Simulation summary

The (011̄1) surface plane of ordered Sr₀.₂₅Ca₁.₇₅MgO₃ in P3m1 was studied in r2SCAN, where its surface energy equals 0.71 J/m2.
Within r2SCAN+rVV10, the (011̄8) surface plane of HgInAsSe in R3m is found to have a surface energy of 0.51 J/m2.